Calculated properties

a mean-field microkinetic model on r²SCAN+rVV10//rev-vdW-DF2 (worse than guessing on published processes) run on thermal ALD of Ni2Al3 on Al-terminated Ni2Al3(10-11) from NiCp2, then AlCl3, then H2, doses: 10 Pa for 2 s then 100 Pa for 10 s then 100 Pa for 10 s, with 5 s purges (remark: this model missed its lab check; the model has no sink for the precursor's carbon, so any that stays limits growth; no growth of Ni2Al3, with solid C favoured; that may be false, as this functional puts deposition too far uphill; not yet steady) finished: net growth per cycle of aluminum at a deposition temperature of 400 °C = -0.012 atoms/nm², net growth per cycle of nickel at a deposition temperature of 400 °C = -0.0072 atoms/nm²
a mean-field microkinetic model on optB88-vdW//rev-vdW-DF2 (worse than guessing on published processes) run on thermal ALD of RuAl on Al/Ru-terminated RuAl(110) from Ru(EtCp)2, then Al(CH3)3, doses: 10 Pa for 2 s then 100 Pa for 10 s, with 5 s purges (remark: this model missed its lab check; the model has no sink for the precursor's carbon, so any that stays limits growth; no growth of RuAl, with solid C favoured; that may be false, as this functional puts deposition too far uphill) finished: net growth per cycle of aluminum at a deposition temperature of 400 °C = 0.00 atoms/nm², net growth per cycle of ruthenium at a deposition temperature of 400 °C = 0.00 atoms/nm²
a mean-field microkinetic model on r²SCAN+rVV10//rev-vdW-DF2 (worse than guessing on published processes) run on thermal ALD of CuAl on Al/Cu-terminated η2-CuAl(001) (axes b < c < a) from Cu(hfac)(vtms), then Al(CH3)2Cl, then H2, doses: 10 Pa for 2 s then 100 Pa for 10 s then 100 Pa for 10 s, with 5 s purges, hfac: hexafluoroacetylacetonate, vtms: vinyltrimethylsilane, SiC5H12 (remark: this model missed its lab check; the precursor already loosens a ligand as it lands; the model has no sink for the precursor's carbon, so any that stays limits growth; saturation is unsure, as dense layers rebuild the surface; no growth of CuAl, with solid Al2O3 favoured; that may be false, as this functional puts deposition too far uphill) finished: net growth per cycle of aluminum at a deposition temperature of 100 °C = 0.00 atoms/nm², net growth per cycle of copper at a deposition temperature of 100 °C = 0.00 atoms/nm², net growth per cycle of aluminum at a deposition temperature of 200 °C = 0.00 atoms/nm², net growth per cycle of copper at a deposition temperature of 200 °C = 0.00 atoms/nm²
a mean-field microkinetic model on optB88-vdW//rev-vdW-DF2 (worse than guessing on published processes) run on thermal ALD of CuAl2 on Al/Cu-terminated θ-CuAl2(101) from [Cu(iPr-amd)]2, then AlH3(N(CH3)3), doses: 10 Pa for 2 s then 100 Pa for 10 s, with 5 s purges, iPr-amd: N,N'-diisopropylacetamidinate (remark: this model missed its lab check; growth from the precursor alone may be false; the precursor already loosens a ligand as it lands; the model has no sink for the precursor's carbon, so any that stays limits growth; saturation is unsure, as dense layers rebuild the surface; unlimited, CVD-like growth from an endless supply of gas, off the film's composition, with solid AlN favoured; the co-reactant alone keeps depositing its own metal) finished: net growth per cycle of aluminum at a deposition temperature of 400 °C = 28 atoms/nm², net growth per cycle of copper at a deposition temperature of 400 °C = 51 atoms/nm²
a mean-field microkinetic model on rev-vdW-DF2 (worse than guessing on published processes) run on thermal ALD of RhAl on Al/Rh-terminated RhAl(110) from Rh(acac)3, then Al(CH3CH(CH2)CH3)3, doses: 10 Pa for 2 s then 100 Pa for 10 s, with 5 s purges, acac: acetylacetonate (remark: this model missed its lab check; the model has no sink for the precursor's carbon, so any that stays limits growth; the cycles deposit an excess of the co-reactant's metal, with solid C favoured; the co-reactant alone keeps depositing its own metal; not yet steady) finished: net growth per cycle of aluminum at a deposition temperature of 400 °C = 130 atoms/nm², net growth per cycle of rhodium at a deposition temperature of 400 °C = 0.00 atoms/nm²
a mean-field microkinetic model on rev-vdW-DF2 (worse than guessing on published processes) run on thermal ALD of CoAl from the cobalt diazadiene precursor Co(iPr-dad)2, followed by AlI3 and finally H2, on the Al/Co termination of CoAl(110), doses: 10 Pa for 2 s then 100 Pa for 10 s then 100 Pa for 10 s, with 5 s purges, iPr-dad: 1,4-diisopropyl-1,4-diazabutadiene (remark: this model missed its lab check; the model has no sink for the precursor's carbon, so any that stays limits growth; no growth of CoAl, with solid AlN favoured; that may be false, as this functional puts deposition too far uphill) finished: net growth per cycle of aluminum at a deposition temperature of 200 °C = 0.0089 atoms/nm², net growth per cycle of cobalt at a deposition temperature of 200 °C = 0.028 atoms/nm²
a mean-field microkinetic model on rev-vdW-DF2 (worse than guessing on published processes) run on thermal ALD of Al3Ti on Al-terminated Al3Ti(110) from Ti(CH3)Cl3, then Al(CH3)3, then H2, doses: 10 Pa for 2 s then 100 Pa for 10 s then 100 Pa for 10 s, with 5 s purges (remark: this model missed its lab check; growth from the precursor alone may be false; the model has no sink for the precursor's carbon, so any that stays limits growth; saturation is unsure, as dense layers rebuild the surface; self-limited growth, with solid C favoured; the amount may depend on the film's assumed reach) finished: net growth per cycle of aluminum at a deposition temperature of 400 °C = 9.9 atoms/nm², net growth per cycle of titanium at a deposition temperature of 400 °C = 3.3 atoms/nm²